DFT results

r2SCAN run on La2Pd3InAl4 (space group P-4m2) finished: ⟨V_Bader⟩(La) = 22.6 Å³, ⟨V_Bader⟩(Pd) = 29.5 Å³, ⟨V_Bader⟩(In) = 26.1 Å³, ⟨V_Bader⟩(Al) = 11.6 Å³
r²SCAN+rVV10 run on Gd7RuI12 (space group R-3) finished: ⟨V_Bader⟩(Gd) = 19.7 Å³, ⟨V_Bader⟩(Ru) = 35.0 Å³, ⟨V_Bader⟩(I) = 46.9 Å³
r²SCAN+rVV10 run on C16H8N4 (space group P21/c) finished: ⟨V_Bader⟩(C) = 9.6 Å³, ⟨V_Bader⟩(H) = 7.1 Å³, ⟨V_Bader⟩(N) = 16.5 Å³
r2SCAN run on BaPbPdF6 (space group Aea2) finished: ⟨V_Bader⟩(Ba) = 23.7 Å³, ⟨V_Bader⟩(Pb) = 21.3 Å³, ⟨V_Bader⟩(Pd) = 18.4 Å³, ⟨V_Bader⟩(F) = 15.0 Å³